Simulation summary

- Ni21B6Sb2 (Fm-3m): r2SCAN largest atomic magnetic moment 0.55 μ_B, magnetic polarization J 0.06 T, absolute spin polarisation at the Fermi level 24 %, ferromagnetic stabilization energy relative to the lowest competing magnetic order 17 meV per magnetic atom